1. diamond-cubic Si, migration of the K interstitial, +1 charge state: r²SCAN ΔEm for three-dimensional migration 1.45 eV
2. corundum Al2O3, migration of the Br interstitial, -1 charge state: HSE ΔEm for 3D migration 1.54 eV
3. rutile GeO2, vacancy-assisted diffusion of substitutional Al on Ge sites, -5 charge state: RPA+ on r2SCAN's orbitals (remark: The guest and the vacancy have formal charges of one sign, so they may repel, and be kept together only by the definition; this method missed its lab check) Em along [1 -1 0] 2.69 eV
4. monoclinic ZrO2, Zr vacancy (V_Zr) diffusion, -4 charge state: HSE (remark: not checked against measurements) Em (shortest jump, 3.35 Å) 2.12 eV
5. zinc-blende GaAs, migration of the Br interstitial, +1 charge state: r²SCAN ΔEm for 3D migration 1.13 eV
6. bulk 2H-WS2, migration of the Fe interstitial, +1 charge state, unpaired electrons: 3: CCSD(T) embedded in RPA+ (remark: The program warned of gap_may_close; The program warned of embedding_open_shell_cut and gap_may_close; this method missed its lab check) migration barrier in the (0 0 1) plane 0.48 eV
7. monoclinic HfO2, migration of the H interstitial, -1 charge state: r²SCAN (remark: The r2SCAN search in the smaller supercell gave a path whose top lies 0.5 eV above this path's highest saddle in that same cell; this method missed its lab check) migration barrier in the (1 0 0) plane 1.63 eV
8. zinc-blende ZnS, migration of the Al interstitial, +3 charge state: CCSD(T) embedded in RPA+ (remark: In r2SCAN a form with the displaced host atom further from the guest, or the host further rearranged, lies up to 0.3 eV below the lowest compact form; this method missed its lab check) ΔEm for three-dimensional migration 1.80 eV
9. LiTaO3, Ni migration by the interstitial mechanism, rhombohedral, charge +2, unpaired electrons: 2: r²SCAN (remark: this method missed its lab check) migration barrier in the (0 0 1) plane 1.92 eV
10. ZnIn2Te4 [I-4], migration of the Zn interstitial, ion charge: 2, path: the easiest: r2SCAN+rVV10 on a learned potential's paths migration energy barrier 1.75 eV
11. 3C-SiC, vacancy-assisted diffusion of substitutional Se on Si sites, +1 charge state, unpaired electrons: 1: r²SCAN ΔEm for 3D migration 6.14 eV, highest TS energy among impurity hops 5.54 eV
12. zinc-blende ZnTe, migration of the Ru interstitial, neutral, unpaired electrons: 2: r²SCAN (remark: The search reached its limit of time before it had tried every likely hop, so a lower path is likelier than usual) ΔEm for 3D migration 0.79 eV